DFT results

We ran r2SCAN meta-GGA on hexagonal RbMgF3 in P63/mmc and found that its density is 4.00 g/cm³, its energy above competing phases is -13 meV/atom and its cohesive energy is 4.55 eV/atom.
When NaLaSe₂ in R3̄m, #166 is calculated with r2SCAN+rVV10, the magnetic moment is 0.00 μB/atom.